Calculated properties

When the (100) surface of La2Ni2Au (space group Cmmm) (7.8 Å film) is calculated with MGGAC, the work function is 3.2 eV.